DFT results

orthorhombic TiO$_{2}$ (titanium dioxide) (space group Pbcn), (112) surface plane
functional: DFT-r2SCAN
surface energy γ: 1.05 J m⁻²
experimental value: TiO2 (rutile, P42/mnm): mean surface energy 2.2 J/m² (anhydrous surface)

TaVNiB2 (space group Imm2), (010) surface, no spin
functional: DFT-r2SCAN
surface energy γ: 3.33 J m⁻²

Gd2Fe3Ni7 (space group Cmmm), (100) surface
functional: DFT-r2SCAN
surface energy γ: 1.98 J m⁻²

(112)-oriented tetragonal Ba$_{4}$PtP$_{2}$ surface (space group I$\bar{4}$2d)
functional: r2SCAN+rVV10
surface energy γ: 0.69 J m⁻²

DyTa7O19 (space group P-6c2), (10-10) surface
functional: DFT-r2SCAN
surface energy γ: 1.22 J m⁻²

(213)-oriented tetragonal Be$_{2}$SnGeP$_{4}$ surface (space group I$\bar{4}$)
functional: DFT-r2SCAN
surface energy γ: 1.12 J m⁻²

(11$\bar{2}$0)-oriented trigonal LiLuMg$_{12}$Se$_{13}$S surface (space group P3m1)
functional: r2SCAN+rVV10
surface energy γ: 0.95 J m⁻²

(100)-oriented cubic Sc$_{3}$AlO surface (space group Pm$\bar{3}$m)
functional: r2SCAN+rVV10
surface energy γ: 1.48 J m⁻²

Ag3Au3Ge10P12 (space group R3m), (11-20) surface
functional: DFT-r2SCAN
surface energy γ: 0.91 J m⁻²

Si6Sb3As (space group R3m), (11-20) surface
functional: r2SCAN+rVV10
surface energy γ: 0.99 J m⁻²

(310)-oriented cubic Sr$_{4}$TiNb$_{3}$O$_{12}$ surface (space group Im$\bar{3}$m)
functional: DFT-r2SCAN
surface energy γ: 1.41 J m⁻²

(02$\bar{2}$1)-oriented trigonal NbMo$_{2}$Tc$_{3}$ surface (space group P$\bar{3}$m1)
functional: r2SCAN+rVV10
surface energy γ: 3.32 J m⁻²

(112)-oriented tetragonal Ca$_{2}$AuIn$_{8}$ surface (space group P4/mmm)
functional: DFT-r2SCAN
surface energy γ: 0.57 J m⁻²

(010)-oriented orthorhombic Ca$_{2}$Cu$_{3}$Zn$_{8}$Al$_{6}$ surface (space group Cmcm)
functional: DFT-r2SCAN
surface energy γ: 1.24 J m⁻²

(201)-oriented orthorhombic Cs$_{2}$Te$_{2}$ surface (space group Pbam)
functional: r2SCAN+rVV10
surface energy γ: 0.29 J m⁻²

(120)-oriented orthorhombic GdBiCr$_{2}$O$_{6}$ surface (space group Pmn2$_{1}$)
functional: DFT-r2SCAN
surface energy γ: 1.38 J m⁻²

(112)-oriented tetragonal WTc surface (space group P4$_{2}$/mmc)
functional: DFT-r2SCAN
surface energy γ: 3.33 J m⁻²

(001)-oriented monoclinic ordered Mg$_{0.5}$Cd$_{0.5}$Cl$_{2}$ surface (space group P2/m)
functional: r2SCAN+rVV10
surface energy γ: 0.10 J m⁻²

(121)-oriented tetragonal CuAlSi$_{2}$As$_{4}$ surface (space group I$\bar{4}$)
functional: DFT-r2SCAN
surface energy γ: 0.86 J m⁻²

(110)-oriented orthorhombic PtTiO$_{4}$ surface (space group Cmmm)
functional: DFT-r2SCAN
surface energy γ: 1.59 J m⁻²

(0001)-oriented hexagonal CoAl$_{3}$ surface (space group P6$_{3}$/mmc), without spin polarization
functional: DFT-r2SCAN
surface energy γ: 1.71 J m⁻²

(201)-oriented orthorhombic Ca$_{3}$LaTi$_{4}$N$_{8}$ surface (space group Cmm2)
functional: DFT-r2SCAN
surface energy γ: 1.45 J m⁻²

(001)-oriented triclinic Sc$_{7}$Sb$_{9}$S$_{24}$ surface (space group P1)
functional: DFT-r2SCAN
remark: may be polar
surface energy γ: 0.36 J m⁻²

monoclinic Ba$_{4}$Bi$_{2}$Cd$_{2}$O$_{10}$(O$_{2}$) (space group Cm), (010) surface plane
functional: DFT-r2SCAN
surface energy γ: 0.85 J m⁻²

(111)-oriented monoclinic Na$_{2}$ZnSn$_{4}$Ge surface (space group Cc)
functional: DFT-r2SCAN
remark: may be polar
surface energy γ: 0.56 J m⁻²

(10$\bar{1}$1)-oriented titanium tin carbide MAX phase surface
functional: DFT-PBEsol
surface energy γ: 1.92 J m⁻²

Mn3Ni2Zn (space group P-3m1), (10-13) surface
functional: DFT-r2SCAN
surface energy γ: 1.84 J m⁻²

(11$\bar{2}$3)-oriented hexagonal LiGa$_{2}$ surface (space group P6$_{2}$22)
functional: DFT-r2SCAN
surface energy γ: 0.51 J m⁻²

(103)-oriented tetragonal Cu$_{2}$In$_{9}$O$_{2}$N$_{6}$ surface (space group I$\bar{4}$m2)
functional: DFT-r2SCAN
surface energy γ: 1.01 J m⁻²

(11$\bar{2}$1)-oriented hexagonal KGa$_{3}$Al$_{2}$SnP$_{6}$ surface (space group P6$_{3}$mc)
functional: DFT-r2SCAN
remark: may be polar
surface energy γ: 0.90 J m⁻²

(331)-oriented cubic Pd$_{6}$ThO$_{8}$ surface (space group Fm$\bar{3}$m)
functional: DFT-r2SCAN
remark: may be polar
surface energy γ: 1.23 J m⁻²

(103)-oriented tetragonal CdAs$_{4}$ surface (space group P4$_{1}$2$_{1}$2)
functional: r2SCAN+rVV10
surface energy γ: 0.64 J m⁻²